Computed values

DFT-HSE06 gives orthorhombic WAg2Ni (Pmmm, no. 47) a formation energy of 0.8 eV per atom.
MACE-MPA-0 (machine-learned potential) predicts that tetragonal Mg4NbO5 (I4/m, no. 87) has a formation energy of -2.4 eV per atom.
MACE-MPA-0 (machine-learned potential) predicts that rhombohedral Rb4PbP2 (R-3m, no. 166) has a formation energy of -0.1 eV per atom.
vdW-DF2 predicts that Hf2TiTe6 (P-3m1) (remark: doubtful: it includes the strain energy of another functional's geometry) has a formation energy of -0.7 eV per atom.
DFT-PBEsol gives tetragonal YAuInGa4 (P4/mmm, no. 123) a formation energy of -0.4 eV per atom.
RPA@r2SCAN predicts that HfCo3B (Pm-3m) has a formation energy of -0.3 eV per atom.
DFT-PBEsol gives orthorhombic MgGeAsP (I212121, no. 24) a formation energy of -0.3 eV per atom.
OFR2 gives monoclinic AlInPSb (Cm, no. 8) a formation energy of -0.3 eV per atom.
SevenNet-0 (machine-learned potential) predicts that cubic CsInBr3 (Fm-3m, no. 225) has a formation energy of -1.4 eV per atom.
optB86b-vdW predicts that Rb2KPdCl5F (Cm) (remark: doubtful: it includes the strain energy of another functional's geometry) has a formation energy of -1.7 eV per atom.
DFT-PBEsol gives orthorhombic InAl2N3 (Imm2, no. 44) a formation energy of -0.9 eV per atom.
DFT-PBEsol predicts that orthorhombic Fe6Ni3Si2Ge (Imm2, no. 44) has a formation energy of -0.3 eV per atom.
DFT-r2SCAN gives orthorhombic Ti2AgAl3 (Cmmm, no. 65) a formation energy of -0.4 eV per atom.
DFT-PBEsol predicts that rhombohedral Cd6ZnS2Se5 (R3m, no. 160) has a formation energy of -0.6 eV per atom.
SevenNet-0 (machine-learned potential) predicts that Ti2GeN (R-3m) has a formation energy of -1.3 eV per atom.
DFT-r2SCAN predicts that rhombohedral YInCu2O4 (R-3m, no. 166) (m/n superlattice, m = 1, n = 1) has a formation energy of -2.0 eV per atom.